Simulation summary

HISS run on InAl9Ga2P6Sb6 (space group Pm), long dopant–dopant distance finished: calculated largest gap near E_F = 1.338 eV, calculated energy separation between the highest filled and lowest empty states = 1.338 eV
PBEsol run on Al2Co3Ti5 (space group P4/mmm), (110) slab, 6.1 Å slab finished: total magnetic moment per atom = 0.00 μB per atom